First-principles data

AK13 gives lithium at the germanium position in scheelite hafnium germanate (1-in-8 replacement) a net spin magnetic moment per cell of 3 μB and a largest atomic spin magnetic moment of 0.493 μB.
DFT-LDA predicts that antimony at the lead position (site 7 of 9) in lead germanate (P3) (1-in-15 replacement) (remark: doubtful) has a net spin magnetic moment per cell of 0.328 μB and a largest atomic spin magnetic moment of 0.035 μB.
DFT (PBEsol) predicts that P substituting for O (site 1 of 3) in Ruddlesden–Popper Sr3Ti2O7 (I4/mmm) (1 in 28) has a net spin magnetic moment per cell of 1 μB and a largest atomic spin magnetic moment of 0.396 μB.
DFT (PBEsol) gives zinc at the tantalum position in double perovskite strontium aluminum tantalate (1-in-4 replacement) (remark: doubtful) a net spin magnetic moment per cell of 2.962 μB.